Computed values

amorphous InGaZnO$_{4}$ cooled from the melt at 270 K/ps, O atom (of a hydroxyl; neighbours Ga at 1.87 Å (which has 4 O), In at 2.26 Å (6 O); H at 0.983 Å; 0.98 Å from the defect) at interstitial H (charge +1; as a hydroxyl; nearest metals Ga at 2.4 Å, Ga at 2.6 Å, In at 2.7 Å, In at 2.8 Å and Ga at 2.9 Å), 1 eV line broadening, absolute energy scale set by the measured peak of ZnO; LAK with a full core hole on r2SCAN geometries (remark: such values missed their lab check; a learned potential made the glass); O K-edge absorption onset at a cross section of 0.25 Mb 533.69 eV; O K-edge absorption centroid position in the 528–548 eV window 539.47 eV; O K-edge XANES peak energy (peak 1 of 2) 535.1 eV; absorption peak position E$_{peak}$ at the O K edge (peak 2 of 2) 537.9 eV